DFT results

| compound | symmetry | system | theory | result |
|---|---|---|---|---|
| Co1 Fe2 Mn2 | R3m | - | DFT (r2SCAN) | elastic stiffness coefficient c33 631.6 GPa; elastic stiffness coefficient c44 141.6 GPa; polycrystalline Poisson's ratio ν (Hill average) 0.282; longitudinal sound velocity vl (polycrystalline) 7.506 km s⁻¹; shear sound speed (polycrystalline) 4.135 km s⁻¹; θD from the mean sound velocity 634.2 K |
| Nb6Mo5Ge | Immm | (001) surface, 20.3 Å film | DFT (PBEsol) | electron work function 4.81 eV |
| Co1 Hf1 Ni1 Zn1 | F4̄3m | - | DFT (r2SCAN) | volume per atom 13.4 Å³ per atom |
| ε-tantalum(III) nitride | P6̄2m | - | SCAN | electronic density of states near the Fermi level (within about 0.4 eV) 0.104 states/eV per atom |
| Ta6Fe7 | R-3m | (10-11) surface, 8.2 Å film | DFT (r2SCAN) | calculated bandgap energy 0.00 eV |
| As1 Mo2 S2 | P2₁/m | (010) surface plane, 7.9-Å-thick slab | r2SCAN+rVV10 | γ_surf 1.50 J/m2 |
| Ge1 Ru1 Sc2 Si1 | C2/m | - | DFT (PBEsol) | bulk elastic modulus 126 GPa |
| Br6 Hg2 K1 Na1 | R3̄ | neutral Hg vacancy, cell size N_atoms = 40 | DFT (LDA) | total spin magnetic moment of the cell 1.95 Bohr magnetons; largest local spin magnetic moment μ_spin 0.100 Bohr magnetons |